Simulation summary

We ran r2SCAN+rVV10 on C9H16B9CoP2 in P-1 and found that its mean Bader atomic volume of cobalt is 9.2 Å3, its mean Bader atomic volume of boron is 6.4 Å3, its mean Bader atomic volume of carbon is 10.6 Å3, its mean Bader atomic volume of phosphorus is 22.8 Å3 and its mean Bader atomic volume of hydrogen is 9.1 Å3. When GaNi2O7Sr2Y in Ima2 is calculated with r2SCAN+U, the mean Bader atomic volume of strontium is 16.1 Å3, the mean Bader atomic volume of yttrium is 12.3 Å3, the mean Bader atomic volume of nickel is 9.7 Å3, the mean Bader atomic volume of gallium is 9.5 Å3 and the mean Bader atomic volume of oxygen is 13.8 Å3.